Calculated properties

Q: What does rev-vdW-DF2 give for the band of the symmetric C-H stretch of CH3 bonded to C (one mode per cell) at the reacting site after the step O-H* + Si(nPr)Cl3 → O-Si(nPr)Cl2* + HCl on hydroxylated α-Al2O3(0001), with 15.3 bridging OH per nm² (1.4 nm² cell) (remark: not checked against measurements; the product may have lower forms)?
A: The IR intensity per cell with the field normal to the surface is 1.8 km/mol.

Task: estimate the rev-vdW-DF2 result for the band of the Si-O stretch of OH bonded to Si (mixed with the bend of OH bonded to Si; motion of the slab's own bonds; 6 modes per cell) at the reacting site before the step Mo(CO)6 → Mo(CO)5* + CO on (101)-oriented alpha-cristobalite SiO2 with 4.9 Q3 Si-OH surface sites per nm² (1.6 nm² surface cell) (remark: not checked against measurements).
Answer: IR intensity per cell with the field normal to the surface 400 km/mol

Q: What does DFT (PBEsol) give for the band of the bend of GeH bonded to three Si (2 modes per cell) at the reacting site after the step SnH4(g) → SnH3* + H* (at neighbouring atoms of two dimers in one row (bare Ge and bare Ge)) on bare silicon (001) surface with a 2×1 reconstruction (2.4 nm² surface cell) (remark: not checked against measurements; the product may have lower forms; rough, from few k-points)?
A: The integrated IR absorption intensity per cell, summed over both in-plane polarisations is 410 km/mol.

Q: What does r2SCAN+rVV10 give for the band of the skeletal bend at Si bonded to three C and three Ru (mixed with the symmetric Ru-Si stretch of Si bonded to three C and three Ru; Ru-C stretch of CH3 bonded to Ru and Si; one mode per cell) at the reacting site before the step SiMe3* → SiMe2* + Me* (earlier: SiMe3(NMe2) dissociates at its bond to NMe2) on Ru(0001) with no preadsorbed species (1.0 nm² surface cell) (remark: not checked against measurements)?
A: The IR intensity per cell with the field normal to the surface is 4.9 km/mol.

Task: estimate the r2SCAN+rVV10 result for the band of the Si-N stretch of NH2 bonded to Si (one mode per cell) at the reacting site before the step N-Hf(NH2)(NMe2)2* + NH3 → N-Hf(NH2)2(NMe2)* + HNMe2 (earlier: Hf(NMe2)4 binds at N-H and loses NMe2 as HNMe2, then NH3 replaces the grafted group's NMe2 with NH2, releasing HNMe2) on β-Si3N4(0001) with NH2 and NH coverages of 6.0 and 6.0 nm⁻² (1.5 nm² surface cell) (remark: not checked against measurements).
Answer: IR intensity per cell with the field normal to the surface 9.8 km/mol

Q: What does r2SCAN+rVV10 give for the band of the rock of NH2 bonded to Al and Hf (one mode per cell) at the reacting site after the step N-H* + HfCl4 → N-HfCl3* + HCl on AlN(10-10) surface with each top-layer Al capped by one NH2 and each top-layer N by one H (0.9 nm² surface cell) (remark: not checked against measurements; noisy force constants; the product may have lower forms; less sure, as it couples to atoms that were held)?
A: The IR intensity per cell with the field normal to the surface is 0.2 km/mol.

Q: What does DFT (PBEsol) give for the band of the antisymmetric Si-C stretch of CH3 bonded to Si (mixed with the rock of CH3 bonded to Si; 2 modes per cell) at the reacting site after the step SiMe3(NMe2) → SiMe3* + NMe2* on adsorbate-free (-111) face of monoclinic-phase HfO2 (1.3 nm² surface cell) (remark: not checked against measurements; the product may have lower forms; rough, from few k-points)?
A: The integrated IR absorption intensity per cell, summed over both in-plane polarisations is 5.0 km/mol.

Q: What does r2SCAN+rVV10 give for the band of the Ga-O stretch of OH bonded to Ga (one mode per cell) at the reacting site after the step O-H* + O-AlCl2* → (O)2AlCl* + HCl (earlier: AlCl3 monomer binds at O-H and loses Cl as HCl) on amorphous InGaZnO4 surface model (OH coverage = 6.9 nm⁻²) (1.2 nm² surface cell) (remark: not checked against measurements; one small patch, and a learned potential made the glass; other bonds also changed, which the equation doesn't show; the product may have lower forms)?
A: The IR intensity per cell with the field normal to the surface is 14 km/mol.